{"compound": "bare Ni(111)", "system": "ordered monolayer of the carboxylic acid C5H10O2 (R-COOH → RCOO* + ½ H2, R = butyl), 5.5 molecules per nm², 2 per cell", "method": "rev-vdW-DF2", "remark": "this kind of calculation missed its lab check; such changes were mostly too negative", "change in work function on coating [eV]": -1.56}
{"compound": "bare rutile TiO2(110)", "system": "ordered monolayer of the thiol C11H24S (R-SH → RS* + H*, R = undecyl, H* on a surface anion), 2.61 molecules per nm², 1 per cell", "method": "rev-vdW-DF2", "remark": "this kind of calculation missed its lab check; sensitive to the slab's thickness; such changes were mostly too negative", "change in work function on coating (the step in the vacuum level, with no band bending) [eV]": -0.68}
{"compound": "bare (111)-oriented aluminum surface", "system": "ordered monolayer of the carboxylic acid C11H5F17O2 (R-COOH → RCOO* + ½ H2, R = 1H,1H,2H,2H-perfluorodecyl), 3.63 molecules/nm², 1 per cell", "method": "optB88-vdW on rev-vdW-DF2 geometries", "remark": "this kind of calculation missed its lab check; such changes were mostly too negative; noisy by about 0.05 eV; a thicker slab binds a little more weakly", "change in work function on coating [eV]": 0.49}
{"compound": "bare (101̄0) surface of AlN", "system": "ordered monolayer of the amine C18H39N (R-NH2 → RNH2*, R = octadecyl), 3.24 molecules/nm², 1 per cell", "method": "BEEF-vdW on rev-vdW-DF2 geometries", "remark": "this kind of calculation missed its lab check; such changes were mostly too negative; protons moved, so the layer isn't quite the equation's product", "change in work function on coating (the step in the vacuum level, with no band bending) [eV]": -0.28}
{"compound": "bare (111)-oriented rhodium surface", "system": "ordered monolayer of the phosphonic acid C18H39O3P (R-PO(OH)2 → RPO3* + H2, R = octadecyl), 4.6 molecules/nm², 2 per cell", "method": "optB88-vdW on rev-vdW-DF2 geometries", "remark": "this kind of calculation missed its lab check; such changes were mostly too negative; noisy by about 0.05 eV", "change in work function on coating [eV]": -1.08}
{"compound": "unpassivated (110) face of rutile-structured SnO₂", "system": "ordered monolayer of the sulfonic acid C18H38O3S (R-SO3H → RSO3* + H*, R = octadecyl, H* on a surface anion), 3.11 molecules/nm², 2 per cell", "method": "r2SCAN+rVV10 on rev-vdW-DF2 geometries", "remark": "this kind of calculation missed its lab check; sensitive to the slab's thickness; such changes were mostly too negative", "change in work function on coating (the step in the vacuum level, with no band bending) [eV]": -1.29}
{"compound": "bare (111)-oriented iridium surface", "system": "ordered monolayer of the phosphonic acid C18H39O3P (R-PO(OH)2 → RPO3H* + ½ H2, R = octadecyl), 5.24 molecules/nm², 1 per cell", "method": "BEEF-vdW on rev-vdW-DF2 geometries", "remark": "this kind of calculation missed its lab check; such changes were mostly too negative", "change in work function on coating [eV]": -2.54}
{"compound": "bare Pt(111)", "system": "ordered monolayer of the amine C12H27N (R-NH2 → RNH2*, R = dodecyl), 5 molecules per nm², 1 per cell", "method": "r2SCAN+rVV10 on rev-vdW-DF2 geometries", "remark": "this kind of calculation missed its lab check; such changes were mostly too negative", "change in work function on coating [eV]": -3.74}
{"compound": "bare RuAl(110)", "system": "ordered monolayer of the thiol C6H5F9S (R-SH → RS* + ½ H2, R = 1H,1H,2H,2H-perfluorohexyl), 2.66 molecules per nm², 1 per cell", "method": "r2SCAN+rVV10 on rev-vdW-DF2 geometries", "remark": "this kind of calculation missed its lab check; r2SCAN+rVV10's magnetism here may be an artefact; such changes were mostly too negative", "change in work function on coating [eV]": 0.08}
{"compound": "bare (110)-oriented copper surface", "system": "ordered monolayer of the amine C4H11N (R-NH2 → RNH2*, R = butyl), 5.58 molecules/nm², 1 per cell", "method": "BEEF-vdW on rev-vdW-DF2 geometries", "remark": "this kind of calculation missed its lab check; such changes were mostly too negative; a thicker slab binds a little more weakly", "change in work function on coating [eV]": -2.65}
{"compound": "bare (111)-oriented gold surface", "system": "ordered monolayer of the thiol C11H24OS (R-SH → RS* + ½ H2, R = 11-hydroxyundecyl), 5.49 molecules/nm², 2 per cell", "method": "r2SCAN+rVV10 on rev-vdW-DF2 geometries", "remark": "this kind of calculation missed its lab check; without the metal adatoms that real thiolates bind; such changes were mostly too negative; without the herringbone reconstruction", "change in work function on coating [eV]": -0.82}